Relaxed structures from a DFT study of these cases:
- MoO2Br2 adsorbed on a full inhibitor layer of butanethiol (bound by BuSH → C4H9S* + ½ H2; 6.1 per nm²) on bare W(110)
- the reaction MoO2Br2 → MoO2Br* + Br* at a full inhibitor layer of butanethiol (bound by BuSH → C4H9S* + ½ H2; 6.1 per nm²) on bare W(110)
- the reaction [C4H9S]* + MoO2Br2 → Br* + [C4H9S]MoO2Br at a full inhibitor layer of butanethiol (bound by BuSH → C4H9S* + ½ H2; 6.1 per nm²) on bare W(110)
- MoO2Br2 adsorbed on a full inhibitor layer of butanethiol (bound by BuSH → C4H9S* + ½ H2; 6.1 per nm²), less one molecule per cell, on bare W(110)
- the reaction [C4H9S]* + MoO2Br2 → Br* + [C4H9S]MoO2Br* at a full inhibitor layer of butanethiol (bound by BuSH → C4H9S* + ½ H2; 6.1 per nm²), less one molecule per cell, on bare W(110)
- the reaction MoO2Br2 → MoO2Br2* (between the inhibitors) at a full inhibitor layer of butanethiol (bound by BuSH → C4H9S* + ½ H2; 6.1 per nm²), less one molecule per cell, on bare W(110)

They can include metastable forms and reference structures, such as a clean host or a free molecule. Learned potentials proposed many of the starting structures, and made any amorphous part.

A slab (Br2C36H81MoO2S9W84), relaxed in r2SCAN+rVV10 with the first 42 atoms held:
215
Lattice="12.9382 0 0 -5.9863 11.47 0 0 0 32.5" pbc="T T F"
W 3.862 0.273 6
W 11.586 0.819 6
W 6.373 1.365 6
W 1.159 1.912 6
W 8.883 2.458 6
W 3.669 3.004 6
W -1.545 3.55 6
W 6.179 4.096 6
W 0.965 4.643 6
W 8.69 5.189 6
W 3.476 5.735 6
W -1.738 6.281 6
W 5.986 6.827 6
W 0.772 7.374 6
W 8.497 7.92 6
W 3.283 8.466 6
W -1.931 9.012 6
W 5.793 9.558 6
W 0.579 10.104 6
W -4.635 10.651 6
W 3.09 11.197 6
W 0 0 8.235
W 7.724 0.546 8.235
W 2.51 1.092 8.235
W 10.235 1.639 8.235
W 5.021 2.185 8.235
W -0.193 2.731 8.235
W 7.531 3.277 8.235
W 2.317 3.823 8.235
W 10.042 4.37 8.235
W 4.828 4.916 8.235
W -0.386 5.462 8.235
W 7.338 6.008 8.235
W 2.124 6.554 8.235
W -3.09 7.101 8.235
W 4.635 7.647 8.235
W -0.579 8.193 8.235
W 7.145 8.739 8.235
W 1.931 9.285 8.235
W -3.283 9.832 8.235
W 4.441 10.378 8.235
W -0.772 10.924 8.235
W 3.857 0.275 10.448
W 8.878 2.467 10.447
W 3.683 2.997 10.444
W -4.623 10.651 10.445
W 11.588 0.819 10.483
W 6.383 1.353 10.451
W 1.163 1.913 10.497
W -1.544 3.557 10.5
W 6.169 4.102 10.456
W 0.97 4.638 10.493
W 8.691 5.185 10.456
W 3.47 5.739 10.507
W -1.749 6.288 10.452
W 5.988 6.831 10.477
W 0.753 7.36 10.485
W 8.489 7.92 10.454
W 3.276 8.448 10.472
W -1.924 9.01 10.451
W 5.792 9.562 10.497
W 0.578 10.098 10.465
W 3.104 11.205 10.491
W 7.713 0.55 12.618
W 2.519 1.097 12.622
W 5.02 2.165 12.634
W -0.203 2.709 12.618
W 7.521 3.266 12.625
W 10.037 4.369 12.625
W 4.852 4.897 12.625
W -3.099 7.097 12.622
W -0.592 8.204 12.635
W 7.161 8.744 12.611
W -3.276 9.821 12.63
W 4.393 10.292 12.634
W -0.788 10.924 12.641
W 2.354 3.779 12.748
W 7.338 5.994 12.657
W 2.117 6.606 12.679
W 1.889 9.289 12.665
W 10.195 1.64 12.766
W -0.432 5.479 12.78
W 4.637 7.612 12.808
W -5.958 11.434 12.761
S 11.25 0.247 14.43
S 9.05 3.058 14.51
S 4.234 3.431 14.544
S 0.672 4.116 14.452
S -1.564 6.886 14.515
S 6.578 7.36 14.526
S 0.798 10.63 14.477
S -4.144 11.1 14.511
S 3.325 6.811 14.761
H 6.907 1.211 15.748
H 2.477 8.902 15.703
H 3.67 0.572 15.758
H 6.2 4.011 15.785
H 9.075 5.095 15.788
H 8.451 8.127 15.824
H -1.427 8.896 15.829
H 10.615 4.225 15.942
C 7.261 0.198 15.966
H 8.354 0.201 15.984
C 2.602 0.502 15.985
H 2.186 1.513 15.992
C 5.139 4.128 16.025
C 9.527 4.117 15.98
H 4.894 5.193 16.046
C -1.037 7.889 16.007
H 0.056 7.93 15.975
C 7.374 8.149 16.014
C 3.208 8.159 16.029
H 4.193 8.636 16.023
H 7.046 9.191 16.013
C 11.655 0.857 16.138
H -0.2 0.987 16.117
H 11.188 1.842 16.183
C 1.053 4.685 16.189
H 2.142 4.753 16.206
H 0.648 5.696 16.222
H -0.425 11.107 17.149
H 0.909 2.805 17.233
H 7.953 3.372 17.232
H 7.318 6.377 17.228
H -2.664 7.221 17.236
H -3.211 10.213 17.206
H 5.672 10.44 17.171
C 0.67 11.091 17.229
H 4.14 11.288 17.244
H 5.075 2.382 17.282
C 4.724 3.421 17.3
C 9.042 3.484 17.269
H -0.574 3.743 17.25
C 0.517 3.825 17.311
C -1.57 7.27 17.284
H 5.877 7.365 17.338
C 6.971 7.416 17.278
H 0.948 10.034 17.317
H -4.753 11.029 17.348
C -3.674 11.207 17.262
C 5.225 11.435 17.273
H 9.441 2.467 17.361
H 3.63 3.368 17.354
H -1.228 6.232 17.364
H 1.829 7.296 17.446
C 2.89 7.566 17.393
H 3.442 6.625 17.52
H 3.883 0.634 18.429
H 6.785 1.417 18.411
H 9.007 5.301 18.425
H -1.498 9.079 18.449
H 2.734 9.46 18.418
C 7.092 0.368 18.487
H 8.188 0.386 18.538
C 2.803 0.471 18.506
H 2.357 1.473 18.53
C 5.249 4.134 18.545
H 6.338 4.232 18.476
C 9.438 4.296 18.499
H 10.525 4.441 18.499
C -1.138 8.047 18.525
H -0.044 8.119 18.54
C 7.514 8.091 18.534
H 8.607 8.135 18.48
C 3.243 8.499 18.547
H 4.314 8.723 18.502
H 7.179 9.134 18.55
C 11.622 0.587 18.608
H -0.232 0.743 18.607
H 4.862 5.16 18.555
H 11.182 1.589 18.683
C 0.917 4.43 18.66
H 2.01 4.506 18.706
H 0.549 5.461 18.709
H -0.545 11.15 19.718
C 4.874 3.427 19.841
H 7.926 3.494 19.846
C 9.008 3.631 19.797
H 7.421 6.355 19.84
H -2.717 7.354 19.849
C -1.627 7.416 19.822
C 7.078 7.393 19.815
H -3.065 10.203 19.804
H 5.679 10.234 19.79
C -3.508 11.203 19.797
C 0.546 11.218 19.76
C 5.229 11.23 19.817
H 5.283 2.415 19.878
H 0.788 2.622 19.863
H 9.46 2.64 19.899
H 3.788 3.348 19.944
H -0.69 3.579 19.856
C 0.401 3.644 19.858
H -1.24 6.4 19.938
H 5.988 7.38 19.901
C 2.897 7.91 19.908
H 0.935 10.208 19.91
H -4.588 11.082 19.923
H 4.146 11.099 19.869
H 1.825 7.705 19.987
H 3.421 6.964 20.07
H 6.798 0.339 20.637
H 11.528 0.241 20.745
H 2.857 0.27 20.668
H 5.256 3.961 20.713
H 9.306 4.214 20.671
H 7.474 7.897 20.699
H -1.304 7.996 20.69
H 3.163 8.591 20.718
H 0.7 4.115 20.795
O 7.602 2.094 22.234
O 2.966 11.126 22.207
Br 10.934 2.331 22.894
Mo 8.804 1.158 22.978
Br 8.296 0.852 25.32

A slab (Br2C36H81MoO2S9W84), relaxed in r2SCAN+rVV10 with the first 42 atoms held:
215
Lattice="12.9382 0 0 -5.9863 11.47 0 0 0 32.5" pbc="T T F"
W 3.862 0.273 6
W 11.586 0.819 6
W 6.373 1.365 6
W 1.159 1.912 6
W 8.883 2.458 6
W 3.669 3.004 6
W -1.545 3.55 6
W 6.179 4.096 6
W 0.965 4.643 6
W 8.69 5.189 6
W 3.476 5.735 6
W -1.738 6.281 6
W 5.986 6.827 6
W 0.772 7.374 6
W 8.497 7.92 6
W 3.283 8.466 6
W -1.931 9.012 6
W 5.793 9.558 6
W 0.579 10.104 6
W -4.635 10.651 6
W 3.09 11.197 6
W 0 0 8.235
W 7.724 0.546 8.235
W 2.51 1.092 8.235
W 10.235 1.639 8.235
W 5.021 2.185 8.235
W -0.193 2.731 8.235
W 7.531 3.277 8.235
W 2.317 3.823 8.235
W 10.042 4.37 8.235
W 4.828 4.916 8.235
W -0.386 5.462 8.235
W 7.338 6.008 8.235
W 2.124 6.554 8.235
W -3.09 7.101 8.235
W 4.635 7.647 8.235
W -0.579 8.193 8.235
W 7.145 8.739 8.235
W 1.931 9.285 8.235
W -3.283 9.832 8.235
W 4.441 10.378 8.235
W -0.772 10.924 8.235
W 3.859 0.274 10.447
W 6.378 1.353 10.445
W 8.873 2.467 10.441
W -4.623 10.648 10.449
W 11.584 0.825 10.489
W 1.159 1.891 10.48
W 3.665 3 10.463
W -1.535 3.551 10.505
W 6.161 4.1 10.453
W 0.962 4.63 10.478
W 8.694 5.183 10.46
W 3.47 5.754 10.491
W -1.739 6.283 10.481
W 5.987 6.834 10.479
W 0.758 7.36 10.477
W 8.492 7.915 10.458
W 3.277 8.455 10.474
W -1.929 9.006 10.452
W 5.791 9.564 10.496
W 0.583 10.099 10.463
W 3.103 11.204 10.487
W 7.719 0.553 12.617
W 2.521 1.093 12.637
W 5.019 2.165 12.642
W 7.517 3.256 12.629
W 2.341 3.798 12.646
W 10.013 4.373 12.626
W 4.848 4.893 12.619
W -3.096 7.091 12.649
W -0.579 8.211 12.616
W 7.155 8.741 12.617
W -3.279 9.823 12.624
W 4.398 10.301 12.641
W -0.787 10.927 12.641
W 10.19 1.645 12.728
W -0.141 2.75 12.678
W 7.326 5.993 12.655
W 2.091 6.56 12.668
W 1.895 9.296 12.663
W -0.402 5.451 12.808
W 4.628 7.62 12.806
W -5.952 11.44 12.755
S 11.241 0.276 14.414
S 9.005 3.138 14.539
S 4.12 3.425 14.503
S -1.511 7.012 14.51
S 6.567 7.351 14.523
S 0.797 10.659 14.477
S -4.18 11.091 14.508
S 3.296 6.8 14.746
S -0.51 3.896 14.764
H 6.85 1.246 15.731
H 1.733 4.021 15.747
H 2.402 8.885 15.665
H 3.545 0.653 15.808
H 6.078 3.973 15.765
H 8.507 5.101 15.818
H 8.431 7.96 15.9
H -1.545 8.986 15.88
C 7.205 0.239 15.972
H 8.297 0.254 16.024
C 2.477 0.524 16.006
H 2.003 1.51 16.004
C 5.017 4.086 16.008
C 9.186 4.268 16.02
H 10.216 4.63 15.999
C -1.081 8.005 16.026
H 0.005 8.127 16
C 3.125 8.144 16.011
C 7.354 8.095 16.038
H 4.106 8.628 16.044
H 7.134 9.165 16.007
C 0.739 4.353 16.056
H 4.769 5.149 16.052
H 0.749 5.447 16.072
C 11.591 0.816 16.153
H -0.267 0.966 16.158
H 11.112 1.793 16.224
H 5.635 10.365 17.131
H -0.51 11.171 17.126
H 7.005 6.35 17.243
H -2.641 7.162 17.241
H -3.288 10.233 17.218
C 0.583 11.137 17.223
H 4.083 11.179 17.208
H 4.981 2.329 17.253
H 7.819 3.208 17.298
H 3.512 3.283 17.311
C 4.605 3.359 17.271
C 8.867 3.528 17.303
H -1.119 6.3 17.331
C -1.555 7.305 17.285
C 6.82 7.43 17.291
H 5.73 7.545 17.331
H 0.842 10.076 17.31
H -4.859 10.993 17.347
C -3.787 11.209 17.273
C 5.164 11.348 17.252
H 9.46 2.608 17.36
H 0.507 2.703 17.425
C 0.306 3.78 17.398
H 1.7 7.252 17.358
C 2.759 7.534 17.355
H -0.784 3.877 17.499
H 3.313 6.597 17.493
H 6.706 1.452 18.42
H 2.529 9.41 18.403
C 6.999 0.398 18.492
C 2.654 0.486 18.524
H 3.727 0.689 18.453
H 2.169 1.47 18.549
C 5.102 4.082 18.522
H 6.191 4.191 18.469
H 2.055 4.39 18.513
C 9.15 4.379 18.538
H 10.205 4.676 18.533
H 4.704 5.104 18.518
H 8.579 5.312 18.476
H 8.525 7.875 18.527
C -1.18 8.083 18.542
C 3.06 8.46 18.528
H 4.125 8.717 18.505
H -1.622 9.085 18.494
H 8.094 0.4 18.56
C 11.533 0.477 18.608
H -0.327 0.675 18.616
C 0.965 4.45 18.6
H 0.727 5.52 18.588
C 7.438 8.01 18.56
H -0.095 8.241 18.553
H 7.276 9.094 18.573
H 11.055 1.458 18.713
H 5.648 10.083 19.715
H -0.667 11.198 19.695
C 4.713 3.385 19.819
C 8.824 3.652 19.835
C -1.605 7.385 19.827
C 6.871 7.39 19.829
H -3.159 10.217 19.815
H 4.096 10.909 19.847
C 5.174 11.064 19.787
C -3.635 11.201 19.811
C 0.424 11.249 19.753
H 5.138 2.38 19.876
H 9.407 2.731 19.927
H 3.628 3.289 19.905
H 7.769 3.375 19.886
C 0.508 3.836 19.917
H 7.051 6.312 19.861
H -1.137 6.401 19.912
H -2.687 7.235 19.86
H 5.79 7.542 19.89
H 1.646 7.616 19.946
C 2.713 7.848 19.878
H 0.797 10.233 19.904
H -4.71 11.045 19.936
H 0.776 2.777 19.978
H -0.58 3.898 20.023
H 3.259 6.913 20.036
H 6.675 0.356 20.64
H 11.473 0.048 20.728
H 2.711 0.278 20.685
H 5.069 3.94 20.689
H 9.047 4.265 20.71
H 7.317 7.829 20.723
H -1.321 7.965 20.706
H 2.956 8.528 20.698
H 0.954 4.341 20.776
O 2.856 11.174 22.035
Br 10.972 2.251 22.764
Br 7.08 2.433 22.975
Mo 8.975 0.933 23.195
O 9.033 0.285 24.748

A slab (Br2C36H81MoO2S9W84, net moment 0.5 μB), relaxed in r2SCAN+rVV10 with the first 42 atoms held:
215
Lattice="12.9382 0 0 -5.9863 11.47 0 0 0 32.5" pbc="T T F"
W 3.862 0.273 6
W 11.586 0.819 6
W 6.373 1.365 6
W 1.159 1.912 6
W 8.883 2.458 6
W 3.669 3.004 6
W -1.545 3.55 6
W 6.179 4.096 6
W 0.965 4.643 6
W 8.69 5.189 6
W 3.476 5.735 6
W -1.738 6.281 6
W 5.986 6.827 6
W 0.772 7.374 6
W 8.497 7.92 6
W 3.283 8.466 6
W -1.931 9.012 6
W 5.793 9.558 6
W 0.579 10.104 6
W -4.635 10.651 6
W 3.09 11.197 6
W 0 0 8.235
W 7.724 0.546 8.235
W 2.51 1.092 8.235
W 10.235 1.639 8.235
W 5.021 2.185 8.235
W -0.193 2.731 8.235
W 7.531 3.277 8.235
W 2.317 3.823 8.235
W 10.042 4.37 8.235
W 4.828 4.916 8.235
W -0.386 5.462 8.235
W 7.338 6.008 8.235
W 2.124 6.554 8.235
W -3.09 7.101 8.235
W 4.635 7.647 8.235
W -0.579 8.193 8.235
W 7.145 8.739 8.235
W 1.931 9.285 8.235
W -3.283 9.832 8.235
W 4.441 10.378 8.235
W -0.772 10.924 8.235
W 3.857 0.275 10.447
W 8.877 2.466 10.447
W 3.683 2.997 10.444
W -4.623 10.651 10.445
W 11.588 0.819 10.483
W 6.382 1.352 10.451
W 1.163 1.913 10.497
W -1.544 3.557 10.501
W 6.169 4.102 10.456
W 0.97 4.638 10.493
W 8.691 5.185 10.456
W 3.47 5.739 10.508
W -1.75 6.288 10.452
W 5.988 6.831 10.478
W 0.752 7.36 10.485
W 8.488 7.92 10.453
W 3.276 8.448 10.472
W -1.924 9.01 10.451
W 5.792 9.562 10.497
W 0.578 10.098 10.465
W 3.104 11.204 10.491
W 7.713 0.55 12.618
W 2.52 1.097 12.622
W 5.02 2.164 12.634
W -0.203 2.709 12.619
W 7.521 3.267 12.624
W 10.036 4.369 12.624
W 4.852 4.897 12.624
W -3.099 7.097 12.622
W -0.593 8.203 12.636
W 7.161 8.744 12.612
W -3.276 9.821 12.629
W 4.393 10.292 12.635
W -0.788 10.924 12.641
W 2.354 3.779 12.75
W 7.338 5.994 12.657
W 2.117 6.605 12.679
W 1.889 9.289 12.666
W 10.195 1.64 12.765
W -0.433 5.479 12.781
W 4.637 7.612 12.808
W -5.957 11.433 12.761
S 11.252 0.25 14.43
S 9.05 3.059 14.508
S 4.233 3.431 14.543
S 0.672 4.118 14.454
S -1.565 6.886 14.514
S 6.579 7.36 14.526
S 0.798 10.63 14.477
S -4.143 11.1 14.51
S 3.324 6.813 14.761
H 6.908 1.209 15.749
H 2.476 8.903 15.704
H 3.667 0.572 15.759
H 6.197 4.012 15.786
H 9.075 5.092 15.789
H 8.451 8.124 15.825
H -1.429 8.893 15.831
H 10.614 4.222 15.943
C 7.26 0.196 15.967
H 8.353 0.197 15.986
C 2.6 0.5 15.987
H 2.182 1.511 15.994
C 5.136 4.128 16.027
C 9.526 4.114 15.981
H 4.889 5.192 16.048
C -1.039 7.886 16.008
H 0.054 7.928 15.976
C 7.374 8.147 16.015
C 3.207 8.161 16.029
H 4.192 8.637 16.023
H 7.047 9.19 16.014
C 11.656 0.859 16.139
H -0.199 0.989 16.117
H 11.188 1.843 16.184
C 1.054 4.685 16.191
H 2.143 4.753 16.209
H 0.649 5.697 16.224
H -0.428 11.107 17.148
H 0.909 2.806 17.236
H 7.95 3.369 17.231
H 7.315 6.375 17.229
H -2.666 7.216 17.237
H -3.213 10.212 17.206
H 5.674 10.441 17.17
C 0.667 11.089 17.228
H 4.142 11.289 17.245
H 5.074 2.381 17.281
C 4.722 3.419 17.3
C 9.04 3.481 17.269
H -0.574 3.745 17.253
C 0.517 3.826 17.314
C -1.571 7.266 17.285
H 5.875 7.365 17.339
C 6.969 7.415 17.279
H 0.943 10.031 17.317
H -4.755 11.025 17.348
C -3.677 11.204 17.262
C 5.227 11.436 17.273
H 9.438 2.463 17.362
H 3.627 3.364 17.355
H -1.229 6.227 17.365
H 1.829 7.296 17.447
C 2.89 7.567 17.394
H 3.443 6.627 17.521
H 3.88 0.633 18.429
H 6.783 1.414 18.411
H 9.004 5.298 18.424
H -1.5 9.074 18.45
H 2.733 9.461 18.418
C 7.089 0.365 18.487
H 8.185 0.381 18.54
C 2.8 0.47 18.506
H 2.353 1.47 18.531
C 5.246 4.131 18.546
H 6.335 4.231 18.477
C 9.435 4.293 18.499
H 10.522 4.438 18.499
C -1.139 8.042 18.526
H -0.046 8.115 18.541
C 7.513 8.089 18.535
H 8.607 8.131 18.481
C 3.242 8.5 18.547
H 4.314 8.726 18.502
C 11.623 0.588 18.608
H -0.23 0.745 18.607
H 4.858 5.157 18.556
H 7.18 9.133 18.55
H 11.183 1.589 18.684
C 0.918 4.431 18.662
H 2.011 4.506 18.708
H 0.551 5.462 18.712
H -0.55 11.148 19.716
C 4.872 3.424 19.841
H 7.923 3.49 19.846
C 9.004 3.628 19.797
H 7.418 6.354 19.841
C -1.628 7.411 19.823
C 7.077 7.392 19.816
H -3.065 10.202 19.804
H 5.682 10.233 19.788
C -3.51 11.2 19.797
C 0.54 11.215 19.76
C 5.232 11.229 19.816
H 5.283 2.412 19.878
H 0.787 2.622 19.865
H 9.457 2.638 19.899
H 3.786 3.344 19.945
H -0.69 3.58 19.857
C 0.401 3.645 19.859
H -1.242 6.395 19.94
H -2.719 7.349 19.851
H 5.987 7.381 19.902
C 2.897 7.913 19.909
H 0.928 10.205 19.909
H -4.59 11.078 19.924
H 4.149 11.097 19.869
H 1.826 7.706 19.988
H 3.423 6.967 20.071
H 6.793 0.335 20.636
H 11.529 0.24 20.745
H 2.855 0.268 20.668
H 5.254 3.957 20.713
H 9.303 4.21 20.671
H 7.473 7.895 20.7
H -1.305 7.991 20.69
H 3.163 8.595 20.719
H 0.7 4.115 20.797
O 7.593 2.089 22.21
O 2.965 11.109 22.18
Mo 8.795 1.144 22.949
Br 10.93 2.321 22.881
Br 8.304 0.843 25.299

A slab (C36H81S9W84), relaxed in r2SCAN+rVV10 with the first 42 atoms held:
210
Lattice="12.9382 0 0 -5.9863 11.47 0 0 0 27.5" pbc="T T F"
W 3.862 0.273 6
W 11.586 0.819 6
W 6.373 1.365 6
W 1.159 1.912 6
W 8.883 2.458 6
W 3.669 3.004 6
W -1.545 3.55 6
W 6.179 4.096 6
W 0.965 4.643 6
W 8.69 5.189 6
W 3.476 5.735 6
W -1.738 6.281 6
W 5.986 6.827 6
W 0.772 7.374 6
W 8.497 7.92 6
W 3.283 8.466 6
W -1.931 9.012 6
W 5.793 9.558 6
W 0.579 10.104 6
W -4.635 10.651 6
W 3.09 11.197 6
W 0 0 8.235
W 7.724 0.546 8.235
W 2.51 1.092 8.235
W 10.235 1.639 8.235
W 5.021 2.185 8.235
W -0.193 2.731 8.235
W 7.531 3.277 8.235
W 2.317 3.823 8.235
W 10.042 4.37 8.235
W 4.828 4.916 8.235
W -0.386 5.462 8.235
W 7.338 6.008 8.235
W 2.124 6.554 8.235
W -3.09 7.101 8.235
W 4.635 7.647 8.235
W -0.579 8.193 8.235
W 7.145 8.739 8.235
W 1.931 9.285 8.235
W -3.283 9.832 8.235
W 4.441 10.378 8.235
W -0.772 10.924 8.235
W 0.79 7.37 10.44
W 3.838 0.266 10.475
W 11.578 0.807 10.46
W 6.371 1.354 10.475
W 1.158 1.932 10.482
W 8.881 2.435 10.452
W 3.672 3.006 10.46
W -1.553 3.553 10.47
W 6.198 4.109 10.48
W 0.958 4.648 10.467
W 8.692 5.178 10.481
W 3.485 5.732 10.494
W -1.742 6.3 10.454
W 6.008 6.828 10.468
W 8.503 7.92 10.494
W 3.28 8.471 10.483
W -1.927 9.017 10.468
W 5.79 9.539 10.474
W 0.562 10.123 10.46
W -4.643 10.659 10.453
W 3.09 11.19 10.484
W 2.532 1.092 12.62
W 4.995 2.173 12.632
W 7.53 3.236 12.63
W 10.059 4.356 12.597
W 4.804 4.93 12.611
W 2.105 6.528 12.625
W -0.557 8.17 12.611
W 7.156 8.756 12.614
W 1.916 9.285 12.633
W -5.978 11.465 12.647
W 7.72 0.556 12.742
W 10.247 1.665 12.653
W -0.242 2.692 12.655
W -0.382 5.48 12.65
W -3.127 7.029 12.654
W 4.467 10.419 12.676
W -0.748 10.97 12.681
W 2.299 3.803 12.782
W 7.346 5.984 12.817
W 4.657 7.641 12.771
W -3.284 9.828 12.762
S 2.859 7.99 14.415
S -2.123 8.419 14.388
S 4.02 3.561 14.517
S 0.476 4.136 14.469
S -4.382 11.219 14.516
S 9.777 0.253 14.616
S 6.408 7.531 14.56
S 7.331 4.352 14.744
S 0.554 11.032 14.727
H 9.573 3.768 15.449
H 5.791 1.659 15.737
H 2.07 1.846 15.665
H 5.027 5.457 15.678
H 9.226 5.488 15.738
H 3.406 0.7 15.82
C 8.823 4.475 15.827
H 8.082 8.744 15.792
H 11.778 0.228 15.926
C 2.322 0.81 15.9
H 11.082 1.853 15.878
H 6.494 9.515 15.943
C 10.852 0.8 16.038
C 4.251 4.743 15.955
H 3.286 5.254 16.007
C 7.026 8.561 16.003
C 6.417 0.833 16.081
H 4.167 9.055 16.071
H 7.441 1.205 16.184
C 0.001 3.74 16.228
C 3.457 8.227 16.151
C -1.893 8.905 16.155
H -0.872 9.292 16.172
H -1.066 3.978 16.257
H -2.582 9.735 16.315
H 0.129 2.665 16.37
H 4.004 7.311 16.373
H 0.778 5.605 16.96
H -1.449 6.954 16.955
H 1.929 9.482 16.956
H 5.592 3.557 17.098
H -3.13 7.442 17.142
H 1.592 7.765 17.133
H 0.67 0.391 17.197
C 1.763 0.364 17.236
C 4.602 4.003 17.224
H 1.834 4.228 17.229
C 0.786 4.545 17.244
C -2.097 7.81 17.178
C 2.391 8.515 17.181
H 7.952 3.147 17.277
C 8.404 4.145 17.25
H 7.318 6.87 17.281
C 6.808 7.84 17.314
H 4.835 0.113 17.363
C 5.926 0.21 17.383
C 10.165 0.56 17.37
H 3.902 3.175 17.383
H 5.743 7.624 17.434
H -3.957 10.787 17.419
H 3.73 11.03 17.385
H 9.334 1.265 17.481
H 0.324 10.659 17.475
H 7.61 4.836 17.561
H 10.287 3.439 17.995
H 10.07 5.172 18.119
C 9.554 4.214 18.241
H 1.896 2.245 18.268
H 5.313 5.737 18.276
C 2.251 1.219 18.401
H 3.343 1.276 18.371
C 4.591 4.931 18.434
H 5.94 11.442 18.432
C 11.123 0.705 18.548
H 11.607 1.688 18.501
H 6.116 2.052 18.486
H 3.608 5.411 18.49
C 7.284 8.625 18.532
H -4.57 8.769 18.478
H 6.846 9.628 18.511
C 6.354 0.995 18.622
C -1.783 8.375 18.566
C 3.02 8.524 18.576
H -0.727 8.664 18.591
H 3.927 9.143 18.551
H 7.447 0.942 18.703
C 0.216 4.385 18.652
H -0.806 4.771 18.659
H -2.342 9.309 18.703
H 3.359 7.513 18.821
H 0.133 3.32 18.896
H 1.2 6.136 19.468
H 1.814 10.081 19.462
H -1.504 6.511 19.645
C 9.096 4.059 19.684
C 1.044 5.084 19.72
H -3.147 7.143 19.718
C -2.092 7.428 19.715
H 1.168 8.457 19.705
C 2.089 9.043 19.659
H 0.712 0.656 19.827
C 1.801 0.686 19.754
H 8.525 3.136 19.816
H 5.922 3.856 19.77
C 4.895 4.23 19.751
H 2.027 4.619 19.824
C 6.912 7.932 19.836
C 5.717 0.495 19.913
C 10.458 0.515 19.903
H 4.637 0.657 19.911
H 4.231 3.375 19.909
H 7.316 6.916 19.869
H 5.826 7.853 19.937
H -3.817 11.138 19.915
H 9.635 1.218 20.041
H 8.445 4.887 19.977
H 4.064 10.977 20.001
H -0.105 10.895 20.052
H 9.939 4.036 20.378
H 2.174 1.307 20.572
H 4.776 4.91 20.598
H 2.555 9.002 20.646
H 11.166 0.667 20.722
H 0.553 5.044 20.695
H -1.868 7.89 20.679
H 7.294 8.473 20.704
H 6.126 1.012 20.784
